Simulation summary

Ti<sub>2</sub>Cu<sub>3</sub>Al in #194, Sn<sub>Al</sub> defect, 1-in-6 replacement by PBEsol -> substitution energy E<sub>sub</sub> 0.35 eV
Pt<sub>2</sub>NiZn in #123, Co<sub>Ni</sub> defect, 1-in-8 replacement by MACE-MPA-0 (machine-learned potential) -> substitution energy E<sub>sub</sub> 0.29 eV
AgInHfS4 in Imma, Cd substituting for In, 1 in 4 by HSE06 -> substitution energy E<sub>sub</sub> 1.43 eV
CaMgSb in #139, Sc<sub>Ca</sub> defect, 1-in-18 replacement by HSE06 -> substitution energy E<sub>sub</sub> 0.45 eV
NiAg<sub>4</sub>Al<sub>5</sub> in #6, Si<sub>Al</sub> defect (site 1 of 5), 1-in-20 replacement by PBEsol -> substitution energy E<sub>sub</sub> 0.83 eV
PuIr<sub>2</sub> in #227, Zr<sub>Pu</sub> defect, 1-in-8 replacement by PBEsol -> substitution energy E<sub>sub</sub> 0.14 eV
La2Pd2O5 in P42/m, Ag substituting for Pd, 1 in 8 by PET-OMat-S (machine-learned potential) -> substitution energy E<sub>sub</sub> 1.10 eV
211 MAX phase vanadium aluminum carbide, Se<sub>C</sub> defect, 1-in-8 replacement by HSE06 (remark: doubtful: it includes the strain energy of another functional's geometry) -> substitution energy E<sub>sub</sub> 4.45 eV
ScHfPt<sub>4</sub>Al<sub>2</sub> in #187, Nb<sub>Hf</sub> defect, 1-in-4 replacement by HSE06 (remark: doubtful: it includes the strain energy of another functional's geometry) -> substitution energy E<sub>sub</sub> 1.46 eV
LaNb<sub>2</sub>Al<sub>4</sub> in #139, Ta<sub>Nb</sub> defect, 1-in-8 replacement by r2SCAN -> substitution energy E<sub>sub</sub> 0.19 eV
cinnabar (mercury sulfide) in #154, Mo<sub>Hg</sub> defect, 1-in-12 replacement by rVV10 (remark: doubtful) -> substitution energy E<sub>sub</sub> 0.90 eV
Sc<sub>6</sub>P<sub>3</sub>As<sub>2</sub>Sb in #2, Sr<sub>Sc</sub> defect (next to 2 As, 3 P and 1 Sb), 1-in-18 replacement by PBEsol -> substitution energy E<sub>sub</sub> 1.75 eV
ordered Zr<sub>0.5</sub>Ti<sub>0.5</sub>Te<sub>2</sub> in #10, Ge<sub>Te</sub> defect (next to 1 Ti and 2 Zr), 1-in-16 replacement by rVV10 -> substitution energy E<sub>sub</sub> 1.92 eV
Ti<sub>2</sub>ZnN MAX phase, P<sub>N</sub> defect, 1-in-8 replacement by r2SCAN -> substitution energy E<sub>sub</sub> 3.59 eV
chalcopyrite ZnSiP2 in I-42d, Pt substituting for Si, 1 in 10 by HSE06 (remark: doubtful: it includes the strain energy of another functional's geometry) -> substitution energy E<sub>sub</sub> 1.82 eV
Tl<sub>2</sub>ZrBr<sub>6</sub> in #148, Pb<sub>Tl</sub> defect, 1-in-8 replacement by LDA (remark: doubtful: it includes the strain energy of another functional's geometry) -> substitution energy E<sub>sub</sub> 1.07 eV
Hf<sub>3</sub>Ge<sub>2</sub> in #127, La<sub>Hf</sub> defect (4-fold site), 1-in-18 replacement by SevenNet-0 (machine-learned potential) -> substitution energy E<sub>sub</sub> 0.88 eV
purple gold (AuAl<sub>2</sub>), Zr<sub>Al</sub> defect, 1-in-32 replacement by PBEsol (remark: doubtful) -> substitution energy E<sub>sub</sub> 0.45 eV
Al<sub>4</sub>Zr<sub>2</sub>C<sub>5</sub> in #12, Hg<sub>Al</sub> defect (site 1 of 2), 1-in-12 replacement by r2SCAN -> substitution energy E<sub>sub</sub> 5.83 eV
Nb3Te in Pm-3n, Ga substituting for Nb, 1 in 24 by r2SCAN (remark: doubtful) -> substitution energy E<sub>sub</sub> 1.51 eV
Au<sub>3</sub>Cu<sub>2</sub>Zn<sub>3</sub> in #189, Pd<sub>Au</sub> defect, 1-in-9 replacement by rev-vdW-DF2 (remark: doubtful: it includes the strain energy of another functional's geometry) -> substitution energy E<sub>sub</sub> -0.50 eV
Si<sub>4</sub>C in #5, P<sub>Si</sub> defect (site 4 of 5), 1-in-32 replacement by HSE06 -> substitution energy E<sub>sub</sub> 1.17 eV
Pd<sub>4</sub>CuIn in #12, Pt<sub>Pd</sub> defect (next to 2 Cu, 3 In and 7 Pd), 1-in-24 replacement by optB88-vdW (remark: doubtful: it includes the strain energy of another functional's geometry) -> substitution energy E<sub>sub</sub> 0.11 eV
Na<sub>3</sub>CrH<sub>6</sub> in #148, Mn<sub>Cr</sub> defect, 1-in-7 replacement by optPBE-vdW (remark: doubtful: it includes the strain energy of another functional's geometry) -> substitution energy E<sub>sub</sub> 0.30 eV